DFT results

At the PBE+D3(BJ) level, CaMgCl4 (C2/m) (uniaxial strain ε = -1% along [010]) shows a lowest ω_opt(Γ) (< 0 if imaginary) of 81.03 1/cm.
At the MACE-MPA-0 (machine-learned potential) level, Ni3In3Sb2 (Pmm2) shows a lowest ω_opt(Γ) (< 0 if imaginary) of 29.94 1/cm.
According to PET-OMat-S (machine-learned potential), Y2Mn2N3Cl3 (P-6m2) has a lowest ω_opt(Γ) (< 0 if imaginary) of 35.74 1/cm.
According to PET-OMat-S (machine-learned potential), MoSi2-type TaNi2 has a lowest ω_opt(Γ) (< 0 if imaginary) of 165.6 1/cm.
According to MACE-MPA-0 (machine-learned potential), ordered Sn0.125Si0.875 (P-43m) (+1% biaxial strain in (001), no Poisson relaxation) has a lowest ω_opt(Γ) (< 0 if imaginary) of 108.1 1/cm.
At the PBE+D3 level, GaSb (P63mc) (on the lattice of InSb) (remark: doubtful: the pseudopotential, basis or grid may have caused an error) shows a lowest ω_opt(Γ) (< 0 if imaginary) of 79.83 1/cm.
At the DFT (PBE) level, cubic double perovskite Ba2YNbO6 shows a lowest ω_opt(Γ) (< 0 if imaginary) of -87.73 1/cm, an average ε_∞ of 4.800, a zero-frequency electronic refractive index (directional average) of 2.191 and a birefringence n_∥ − n_⊥ relative to the optic axis of 0.000.
According to PET-OMat-S (machine-learned potential), Hg2SSe (P3m1) has a lowest ω_opt(Γ) (< 0 if imaginary) of 23.81 1/cm.